Computed values

formula; symmetry; case; functional; remark; result; observed
cadmium metaarsenate; P-31m, no. 162; -; GW (G0W0@r2SCAN); -; computed lowest direct band-gap energy E_dir 5.088 eV; -
Y6MoO12; R-3, no. 148; +1.5% shear, axes [11-20] and [1-100]; LDA; -; computed lowest direct band-gap energy E_dir 2.361 eV; -
CsBiS2; R3m; on the lattice of TlBiS2; HSE06; -; computed lowest direct band-gap energy E_dir 2.060 eV; unstrained CsBiS2 (β, CsSbS2 type, P21/c): band gap = 1.43 eV
GaAlO2; R-3m, no. 166; +2.4% uniaxial deformation along [1-100]; HSE06; doubtful; computed lowest direct band-gap energy E_dir 0.954 eV; -
ZnAsS3; C2/m; +1% biaxial strain in the (001) plane; DD-r2SCANH; -; computed lowest direct band-gap energy E_dir 3.143 eV; -
Al2Tl2SSe3; P3m1, no. 156; -3% (0001) biaxial strain, out-of-plane dimension fixed; HISS; -; "computed lowest direct band-gap energy E_dir 1.872 eV; E_strain 20.15 meV atom⁻¹; average in-plane normal stress (+ tensile, − compressive) -5.052 GPa"; -
Ba3In2WO9; P-3m1, no. 164; -; r2SCAN; -; computed lowest direct band-gap energy E_dir 2.881 eV; -
Al5N2P3; R3m; -0.8% uniaxial strain along [11-20]; HSE06; -; "computed lowest direct band-gap energy E_dir 0.510 eV; E_strain 0.480 meV atom⁻¹; σ (uniaxial, tension positive) -1.217 GPa"; -